Relaxed structures from a DFT study of the reaction ZnEt2 → ZnEt* + Et* (dissociative adsorption) on bare Ge(100), with buckled dimers (p(2×2))

They can include metastable forms and reference structures, such as a clean host or a free molecule. Learned potentials proposed many of the starting structures, and made any amorphous part.

A slab (C4Ge56H26Zn), relaxed in r2SCAN+rVV10 with the first 32 atoms held:
87
Lattice="11.3135 0 0 0 11.3135 0 0 0 27.5" pbc="T T F"
H 3.683 0.842 6.007
H 9.322 0.855 6
H 4.815 1.974 6.007
H 10.459 1.992 6
H 0.855 3.665 6
H 6.498 3.683 6.007
H 1.992 4.802 6
H 7.63 4.815 6.007
H 3.665 6.511 6
H 9.34 6.498 6.007
H 4.802 7.649 6
H 10.472 7.63 6.007
H 0.842 9.34 6.007
H 6.511 9.322 6
H 1.974 10.472 6.007
H 7.649 10.459 6
Ge 2.828 0 6.938
Ge 8.485 0 6.938
Ge 0 2.828 6.938
Ge 5.657 2.828 6.938
Ge 2.828 5.657 6.938
Ge 8.485 5.657 6.938
Ge 0 8.485 6.938
Ge 5.657 8.485 6.938
Ge 1.414 1.414 8.352
Ge 7.071 1.414 8.352
Ge 4.243 4.243 8.352
Ge 9.899 4.243 8.352
Ge 1.414 7.071 8.352
Ge 7.071 7.071 8.352
Ge 4.243 9.899 8.352
Ge 9.899 9.899 8.352
Ge -0.001 0.001 9.762
Ge 8.534 2.781 9.758
Ge 2.783 2.873 9.758
Ge 0.008 5.649 9.762
Ge 5.643 5.67 9.751
Ge 2.874 8.439 9.763
Ge 8.44 8.531 9.757
Ge 5.663 11.306 9.764
Ge 4.211 1.436 11.084
Ge 7.087 4.225 11.057
Ge 9.876 7.098 11.079
Ge 1.44 9.87 11.095
Ge 9.93 1.388 11.259
Ge 1.399 4.265 11.263
Ge 4.266 7.047 11.265
Ge 7.049 9.917 11.262
Ge 5.661 2.838 12.445
Ge 8.471 5.654 12.442
Ge 2.827 -0.001 12.489
Ge -0.001 8.476 12.483
Ge 0.011 2.823 12.715
Ge 2.834 5.655 12.728
Ge 5.658 8.479 12.725
Ge 8.496 11.305 12.71
Ge 7.1 1.563 14.01
Ge 9.749 4.226 14.002
Ge 1.57 1.454 14.085
Ge 4.225 4.084 14.058
Ge 7.238 7.102 14.056
Ge 1.456 7.221 14.075
Ge 9.869 9.747 14.067
Ge 4.096 9.856 14.077
Ge 4.978 0.684 14.828
Ge 6.36 4.966 14.844
Ge 10.628 6.342 14.848
Ge 0.681 10.634 14.873
Ge 8.073 3.251 15.599
Ge 3.304 2.377 15.68
Ge 8.937 8.038 15.68
Ge 2.383 8.929 15.691
H 0.398 3.541 16.066
H 7.835 11.052 16.156
C 0.065 3.411 17.104
Zn 10.14 1.901 17.177
H 9.896 5.021 17.205
C 7.885 11.218 17.237
H 9.973 10.695 17.393
H 7.202 0.73 17.463
H 0.248 5.564 17.502
C 9.312 0.209 17.683
H 0.966 3.112 17.653
C 10.855 4.735 17.656
H 7.487 10.315 17.712
H 10.672 4.686 18.732
H 9.357 0.228 18.781

A slab (C4Ge56H26Zn), relaxed in r2SCAN+rVV10 with the first 32 atoms held:
87
Lattice="11.3135 0 0 0 11.3135 0 0 0 27.5" pbc="T T F"
H 3.683 0.842 6.007
H 9.322 0.855 6
H 4.815 1.974 6.007
H 10.459 1.992 6
H 0.855 3.665 6
H 6.498 3.683 6.007
H 1.992 4.802 6
H 7.63 4.815 6.007
H 3.665 6.511 6
H 9.34 6.498 6.007
H 4.802 7.649 6
H 10.472 7.63 6.007
H 0.842 9.34 6.007
H 6.511 9.322 6
H 1.974 10.472 6.007
H 7.649 10.459 6
Ge 2.828 0 6.938
Ge 8.485 0 6.938
Ge 0 2.828 6.938
Ge 5.657 2.828 6.938
Ge 2.828 5.657 6.938
Ge 8.485 5.657 6.938
Ge 0 8.485 6.938
Ge 5.657 8.485 6.938
Ge 1.414 1.414 8.352
Ge 7.071 1.414 8.352
Ge 4.243 4.243 8.352
Ge 9.899 4.243 8.352
Ge 1.414 7.071 8.352
Ge 7.071 7.071 8.352
Ge 4.243 9.899 8.352
Ge 9.899 9.899 8.352
Ge 11.303 0.006 9.758
Ge 8.53 2.785 9.76
Ge 2.784 2.874 9.759
Ge 0.012 5.645 9.762
Ge 5.648 5.667 9.757
Ge 2.874 8.44 9.76
Ge 8.441 8.527 9.759
Ge 5.661 11.308 9.762
Ge 4.212 1.437 11.085
Ge 7.081 4.215 11.076
Ge 9.872 7.083 11.079
Ge 1.429 9.871 11.077
Ge 9.926 1.395 11.259
Ge 1.402 4.267 11.268
Ge 4.267 7.047 11.262
Ge 7.049 9.919 11.256
Ge 5.657 2.827 12.467
Ge 8.49 5.631 12.462
Ge 11.311 8.468 12.464
Ge 2.82 11.301 12.463
Ge 8.476 0.011 12.705
Ge 0.016 2.822 12.72
Ge 2.851 5.649 12.732
Ge 5.653 8.491 12.717
Ge 7.092 1.571 14.035
Ge 7.234 7.102 14.03
Ge 9.906 9.796 14.026
Ge 4.085 9.886 14.037
Ge 1.603 1.472 14.07
Ge 4.253 4.098 14.08
Ge 9.748 4.184 14.055
Ge 1.471 7.228 14.058
Ge 10.665 6.31 14.831
Ge 0.73 10.647 14.831
Ge 4.998 0.666 14.92
Ge 6.389 4.979 14.894
Ge 8.996 8.036 15.549
Ge 3.291 2.407 15.713
Ge 8.065 3.23 15.676
Ge 2.396 8.944 15.668
H 5.404 8.55 16.236
H 7.195 10.364 16.24
H 5.613 11.006 16.743
C 6.433 10.273 17.018
H 9.681 5.262 17.195
C 5.9 8.871 17.161
Zn 7.257 7.476 17.5
H 5.142 8.817 17.949
H 6.848 10.682 17.942
H 7.405 5.048 18.245
C 9.495 5.602 18.221
C 8.023 5.932 18.437
H 10.14 6.468 18.395
H 9.84 4.795 18.876
H 7.851 6.189 19.491

A slab (C4Ge56H26Zn), relaxed in r2SCAN+rVV10 with the first 32 atoms held:
87
Lattice="11.3135 0 0 0 11.3135 0 0 0 27.5" pbc="T T F"
H 3.683 0.842 6.007
H 9.322 0.855 6
H 4.815 1.974 6.007
H 10.459 1.992 6
H 0.855 3.665 6
H 6.498 3.683 6.007
H 1.992 4.802 6
H 7.63 4.815 6.007
H 3.665 6.511 6
H 9.34 6.498 6.007
H 4.802 7.649 6
H 10.472 7.63 6.007
H 0.842 9.34 6.007
H 6.511 9.322 6
H 1.974 10.472 6.007
H 7.649 10.459 6
Ge 2.828 0 6.938
Ge 8.485 0 6.938
Ge 0 2.828 6.938
Ge 5.657 2.828 6.938
Ge 2.828 5.657 6.938
Ge 8.485 5.657 6.938
Ge 0 8.485 6.938
Ge 5.657 8.485 6.938
Ge 1.414 1.414 8.352
Ge 7.071 1.414 8.352
Ge 4.243 4.243 8.352
Ge 9.899 4.243 8.352
Ge 1.414 7.071 8.352
Ge 7.071 7.071 8.352
Ge 4.243 9.899 8.352
Ge 9.899 9.899 8.352
Ge 11.311 0.005 9.761
Ge 8.531 2.788 9.758
Ge 2.78 2.875 9.76
Ge 0.005 5.648 9.76
Ge 5.645 5.669 9.761
Ge 2.875 8.439 9.759
Ge 8.441 8.526 9.761
Ge 5.668 11.306 9.757
Ge 4.227 1.442 11.072
Ge 7.1 4.233 11.078
Ge 9.886 7.099 11.086
Ge 1.447 9.876 11.083
Ge 9.923 1.396 11.254
Ge 1.388 4.268 11.264
Ge 4.256 7.045 11.268
Ge 7.045 9.916 11.258
Ge 2.84 0.01 12.462
Ge 5.662 2.842 12.453
Ge 8.477 5.679 12.476
Ge 0.008 8.485 12.469
Ge 0.003 2.824 12.721
Ge 2.807 5.664 12.731
Ge 5.643 8.488 12.722
Ge 8.496 11.303 12.697
Ge 1.584 1.438 14.038
Ge 7.058 1.508 14.012
Ge 4.204 4.092 14.046
Ge 9.725 4.198 14.044
Ge 9.888 9.754 14.028
Ge 7.225 7.138 14.074
Ge 1.395 7.204 14.083
Ge 4.051 9.831 14.071
Ge 4.927 0.656 14.82
Ge 6.314 5.009 14.837
Ge 10.576 6.322 14.915
Ge 0.672 10.654 14.905
Ge 7.96 3.251 15.562
Ge 3.283 2.374 15.661
Ge 8.921 8.103 15.675
Ge 2.36 8.901 15.708
H 0.32 2.78 16.207
H 9.822 0.979 16.298
H 0.094 0.351 16.805
C 10.598 1.092 17.061
C 11.138 2.501 17.146
Zn 9.794 3.907 17.426
H 8.28 5.96 17.373
H 0.589 2.579 17.926
H 10.188 0.728 18.006
C 8.783 5.409 18.175
H 9.467 6.119 18.649
H 7.04 4.208 18.717
C 7.751 4.896 19.183
H 7.17 5.715 19.619
H 8.22 4.361 20.012

A slab (C4Ge56H26Zn), relaxed in r2SCAN+rVV10 with the first 32 atoms held:
87
Lattice="11.3135 0 0 0 11.3135 0 0 0 27.5" pbc="T T F"
H 3.683 0.842 6.007
H 9.322 0.855 6
H 4.815 1.974 6.007
H 10.459 1.992 6
H 0.855 3.665 6
H 6.498 3.683 6.007
H 1.992 4.802 6
H 7.63 4.815 6.007
H 3.665 6.511 6
H 9.34 6.498 6.007
H 4.802 7.649 6
H 10.472 7.63 6.007
H 0.842 9.34 6.007
H 6.511 9.322 6
H 1.974 10.472 6.007
H 7.649 10.459 6
Ge 2.828 0 6.938
Ge 8.485 0 6.938
Ge 0 2.828 6.938
Ge 5.657 2.828 6.938
Ge 2.828 5.657 6.938
Ge 8.485 5.657 6.938
Ge 0 8.485 6.938
Ge 5.657 8.485 6.938
Ge 1.414 1.414 8.352
Ge 7.071 1.414 8.352
Ge 4.243 4.243 8.352
Ge 9.899 4.243 8.352
Ge 1.414 7.071 8.352
Ge 7.071 7.071 8.352
Ge 4.243 9.899 8.352
Ge 9.899 9.899 8.352
Ge 11.305 0.006 9.764
Ge 8.521 2.788 9.754
Ge 2.791 2.867 9.762
Ge 0.021 5.645 9.756
Ge 5.641 5.67 9.761
Ge 2.869 8.44 9.762
Ge 8.445 8.528 9.759
Ge 5.665 11.305 9.759
Ge 4.23 1.436 11.088
Ge 7.082 4.217 11.073
Ge 9.889 7.088 11.067
Ge 1.434 9.875 11.09
Ge 9.911 1.399 11.256
Ge 1.407 4.267 11.264
Ge 4.255 7.055 11.271
Ge 7.045 9.917 11.26
Ge 8.471 5.678 12.415
Ge 2.826 0.005 12.469
Ge 5.62 2.865 12.466
Ge 11.295 8.492 12.477
Ge 8.479 0.005 12.716
Ge 0.003 2.824 12.706
Ge 2.837 5.646 12.745
Ge 5.667 8.48 12.724
Ge 7.02 1.53 14.025
Ge 9.792 4.295 13.994
Ge 7.19 7.008 13.994
Ge 1.559 1.441 14.064
Ge 4.268 4.117 14.077
Ge 1.446 7.232 14.064
Ge 9.846 9.751 14.08
Ge 4.088 9.865 14.056
Ge 4.889 0.705 14.872
Ge 10.601 6.425 14.85
Ge 0.682 10.616 14.858
Ge 7.881 3.456 15.311
Ge 6.1 5.217 15.312
Ge 8.833 8.029 15.621
Ge 3.243 2.435 15.665
Ge 2.389 8.927 15.664
H 10.447 2.118 16.426
H 9.187 0.883 16.469
C 9.573 1.769 16.984
C 8.51 2.855 17.087
Zn 5.823 6.63 17.189
H 4.955 9.648 17.213
H 6.701 9.601 17.456
H 7.631 2.505 17.634
H 8.89 3.74 17.604
C 5.737 9.445 17.949
H 9.918 1.453 17.972
C 5.613 8.03 18.519
H 5.645 10.204 18.734
H 4.637 7.892 18.996
H 6.368 7.858 19.292

A slab (C4Ge56H26Zn), relaxed in r2SCAN+rVV10 with the first 32 atoms held:
87
Lattice="11.3135 0 0 0 11.3135 0 0 0 27.5" pbc="T T F"
H 3.683 0.842 6.007
H 9.322 0.855 6
H 4.815 1.974 6.007
H 10.459 1.992 6
H 0.855 3.665 6
H 6.498 3.683 6.007
H 1.992 4.802 6
H 7.63 4.815 6.007
H 3.665 6.511 6
H 9.34 6.498 6.007
H 4.802 7.649 6
H 10.472 7.63 6.007
H 0.842 9.34 6.007
H 6.511 9.322 6
H 1.974 10.472 6.007
H 7.649 10.459 6
Ge 2.828 0 6.938
Ge 8.485 0 6.938
Ge 0 2.828 6.938
Ge 5.657 2.828 6.938
Ge 2.828 5.657 6.938
Ge 8.485 5.657 6.938
Ge 0 8.485 6.938
Ge 5.657 8.485 6.938
Ge 1.414 1.414 8.352
Ge 7.071 1.414 8.352
Ge 4.243 4.243 8.352
Ge 9.899 4.243 8.352
Ge 1.414 7.071 8.352
Ge 7.071 7.071 8.352
Ge 4.243 9.899 8.352
Ge 9.899 9.899 8.352
Ge 11.306 0.015 9.759
Ge 8.526 2.788 9.758
Ge 2.783 2.874 9.765
Ge 0.015 5.642 9.76
Ge 5.642 5.664 9.759
Ge 2.869 8.444 9.758
Ge 8.449 8.521 9.756
Ge 5.661 11.309 9.762
Ge 4.217 1.439 11.091
Ge 7.088 4.224 11.077
Ge 9.885 7.085 11.077
Ge 1.433 9.883 11.076
Ge 7.055 9.916 11.248
Ge 9.935 1.414 11.26
Ge 1.395 4.261 11.279
Ge 4.243 7.035 11.26
Ge 8.519 5.614 12.442
Ge 0.043 8.452 12.442
Ge 5.667 2.826 12.475
Ge 2.83 11.303 12.475
Ge 8.493 0.01 12.687
Ge 5.647 8.477 12.687
Ge 11.306 2.845 12.754
Ge 2.812 5.663 12.754
Ge 7.125 1.561 14.05
Ge 7.177 7.027 13.972
Ge 9.942 9.792 13.971
Ge 1.583 1.452 14.077
Ge 4.205 4.073 14.077
Ge 9.761 4.283 14.074
Ge 1.374 7.209 14.074
Ge 4.096 9.844 14.051
Ge 5.004 0.652 14.838
Ge 6.36 4.901 14.853
Ge 0.754 10.61 14.853
Ge 10.794 6.175 15.281
Ge 9.018 7.952 15.332
Ge 3.319 2.337 15.685
Ge 8.083 3.252 15.657
Ge 2.403 8.887 15.656
H 0.656 3.725 16.724
H 1.913 4.96 16.716
Zn 7.939 9.038 17.124
H 6.409 0.476 17.246
C 0.993 4.643 17.215
C 11.242 5.726 17.153
H 5.161 10.524 17.282
H 10.317 5.41 17.641
H 0.264 6.648 17.636
C 5.925 11.036 17.878
H 1.253 4.385 18.245
C 6.943 10.048 18.451
H 5.393 0.27 18.663
H 6.442 9.324 19.103
H 7.673 10.574 19.075

A slab (C4Ge56H26Zn), relaxed in r2SCAN+rVV10 with the first 32 atoms held:
87
Lattice="11.3135 0 0 0 11.3135 0 0 0 27.5" pbc="T T F"
H 3.683 0.842 6.007
H 9.322 0.855 6
H 4.815 1.974 6.007
H 10.459 1.992 6
H 0.855 3.665 6
H 6.498 3.683 6.007
H 1.992 4.802 6
H 7.63 4.815 6.007
H 3.665 6.511 6
H 9.34 6.498 6.007
H 4.802 7.649 6
H 10.472 7.63 6.007
H 0.842 9.34 6.007
H 6.511 9.322 6
H 1.974 10.472 6.007
H 7.649 10.459 6
Ge 2.828 0 6.938
Ge 8.485 0 6.938
Ge 0 2.828 6.938
Ge 5.657 2.828 6.938
Ge 2.828 5.657 6.938
Ge 8.485 5.657 6.938
Ge 0 8.485 6.938
Ge 5.657 8.485 6.938
Ge 1.414 1.414 8.352
Ge 7.071 1.414 8.352
Ge 4.243 4.243 8.352
Ge 9.899 4.243 8.352
Ge 1.414 7.071 8.352
Ge 7.071 7.071 8.352
Ge 4.243 9.899 8.352
Ge 9.899 9.899 8.352
Ge 11.304 0.006 9.765
Ge 8.52 2.788 9.754
Ge 2.791 2.868 9.762
Ge 0.022 5.646 9.755
Ge 5.639 5.671 9.76
Ge 2.868 8.441 9.762
Ge 8.446 8.529 9.759
Ge 5.664 11.307 9.759
Ge 4.229 1.437 11.089
Ge 7.078 4.216 11.072
Ge 9.892 7.089 11.066
Ge 1.432 9.872 11.093
Ge 9.912 1.4 11.256
Ge 1.409 4.269 11.265
Ge 4.254 7.055 11.271
Ge 7.045 9.919 11.257
Ge 8.471 5.677 12.407
Ge 2.823 0.005 12.469
Ge 5.616 2.868 12.469
Ge 11.292 8.49 12.486
Ge 8.48 0.006 12.716
Ge 0.005 2.825 12.704
Ge 2.837 5.648 12.748
Ge 5.667 8.483 12.719
Ge 7.02 1.53 14.025
Ge 9.794 4.3 13.986
Ge 7.189 7.008 13.981
Ge 1.556 1.442 14.065
Ge 4.268 4.122 14.084
Ge 1.451 7.234 14.073
Ge 9.841 9.754 14.089
Ge 4.088 9.866 14.053
Ge 4.889 0.706 14.869
Ge 10.604 6.424 14.854
Ge 0.683 10.615 14.86
Ge 7.89 3.452 15.304
Ge 6.111 5.219 15.31
Ge 8.825 8.023 15.618
Ge 3.24 2.432 15.663
Ge 2.394 8.933 15.67
H 9.124 2.069 17.03
C 8.466 2.936 17.127
Zn 5.909 6.692 17.153
H 5.065 9.731 17.18
H 10.071 4.381 17.359
H 6.808 9.679 17.442
H 7.563 2.606 17.648
C 9.15 4.077 17.864
H 8.506 4.96 17.924
C 5.839 9.52 17.923
C 5.707 8.1 18.478
H 5.74 10.27 18.715
H 9.415 3.79 18.884
H 4.728 7.963 18.949
H 6.458 7.92 19.255

A slab (C4Ge56H26Zn), relaxed in r2SCAN+rVV10 with the first 32 atoms held:
87
Lattice="11.3135 0 0 0 11.3135 0 0 0 27.5" pbc="T T F"
H 3.683 0.842 6.007
H 9.322 0.855 6
H 4.815 1.974 6.007
H 10.459 1.992 6
H 0.855 3.665 6
H 6.498 3.683 6.007
H 1.992 4.802 6
H 7.63 4.815 6.007
H 3.665 6.511 6
H 9.34 6.498 6.007
H 4.802 7.648 6
H 10.472 7.63 6.007
H 0.842 9.34 6.007
H 6.511 9.322 6
H 1.974 10.472 6.007
H 7.648 10.459 6
Ge 2.828 0 6.938
Ge 8.485 0 6.938
Ge 0 2.828 6.938
Ge 5.657 2.828 6.938
Ge 2.828 5.657 6.938
Ge 8.485 5.657 6.938
Ge 0 8.485 6.938
Ge 5.657 8.485 6.938
Ge 1.414 1.414 8.352
Ge 7.071 1.414 8.352
Ge 4.243 4.243 8.352
Ge 9.899 4.243 8.352
Ge 1.414 7.071 8.352
Ge 7.071 7.071 8.352
Ge 4.243 9.899 8.352
Ge 9.899 9.899 8.352
Ge 11.307 0.008 9.763
Ge 8.526 2.793 9.754
Ge 2.786 2.868 9.758
Ge 0.008 5.649 9.759
Ge 5.643 5.673 9.76
Ge 2.873 8.444 9.761
Ge 8.446 8.523 9.762
Ge 5.668 11.292 9.755
Ge 4.225 1.421 11.067
Ge 7.096 4.232 11.072
Ge 9.876 7.084 11.089
Ge 1.438 9.878 11.09
Ge 9.914 1.402 11.255
Ge 1.396 4.268 11.258
Ge 4.259 7.059 11.269
Ge 7.046 9.907 11.265
Ge 5.638 2.838 12.413
Ge 2.82 0.018 12.478
Ge 8.444 5.697 12.467
Ge 11.309 8.487 12.47
Ge 11.307 2.836 12.715
Ge 2.833 5.646 12.719
Ge 5.665 8.478 12.745
Ge 8.489 11.311 12.706
Ge 7.022 1.523 14
Ge 4.309 4.125 13.986
Ge 9.781 4.297 14.02
Ge 1.558 1.466 14.079
Ge 7.192 7.048 14.081
Ge 1.453 7.227 14.057
Ge 9.872 9.756 14.063
Ge 4.08 9.867 14.065
Ge 4.891 0.711 14.849
Ge 10.611 6.426 14.866
Ge 0.697 10.629 14.86
Ge 7.86 3.437 15.315
Ge 6.092 5.215 15.318
Ge 3.286 2.479 15.612
Ge 8.881 8.072 15.662
Ge 2.389 8.924 15.671
H 9.24 0.887 16.444
H 10.459 2.162 16.436
C 9.589 1.776 16.977
C 8.492 2.825 17.087
Zn 4.604 5.402 17.152
H 1.562 6.304 17.239
H 1.603 4.542 17.323
H 7.619 2.439 17.621
H 8.839 3.714 17.621
C 1.765 5.457 17.9
H 9.934 1.455 17.964
C 3.183 5.524 18.473
H 1.012 5.481 18.695
H 3.327 6.455 19.03
H 3.349 4.705 19.18
